With r2SCAN ΔSCF on r2SCAN+rVV10 geometries, we obtain for a surface Si atom (bonded to F and 3 Si, and to N of the adsorbate; 1.2 Å below the adsorbate-free surface's top heavy atom) beside intact adsorbed pyridine on F–Si(100)(2×1) with one Si–F bond per dimer atom (surface coverage 0.85 nm⁻²) (remark: at best metastable, as a reacted form is lower) a core-level Si 2p3/2 binding energy (from the vacuum level of the adsorbate-free surface, calibrated to one measured line) of 107.00 eV, a core-level Si 2p3/2 binding-energy shift (relative to the substrate's own line) of 1.46 eV, an initial-state part of the Si 2p3/2 shift (relative to the substrate's own line) of 1.11 eV and a final-state (screening) part of the Si 2p3/2 shift (relative to the substrate's own line) of 0.35 eV.